r2SCAN meta-GGA predicts that Mg2PdSi [R3m] has an average QTAIM charge of Mg of 1.53 e, an average QTAIM charge of Pd of -1.94 e and an average QTAIM charge of Si of -1.13 e.